Simulation summary

- manganese(III) sulfide (Mn<sub>2</sub>S<sub>3</sub>) [R-3c, #167], at 1.5 GPa: PBEsol density of states within about 0.2 eV of the Fermi energy 0.570 states/eV per atom, max. atomic spin moment m<sub>s</sub> 1.984 μB